First-principles data

1. Ti4IrS8 [#12]: r²SCAN plasma frequency 2.18 eV, rms Fermi velocity 2.55 ×10⁵ m/s, resistivity times mean free path 28.2 ×10⁻¹⁶ Ω m², lowest plasma frequency 1.81 eV, highest plasma frequency 2.53 eV, resistivity times mean free path along best axis 21.5 ×10⁻¹⁶ Ω m²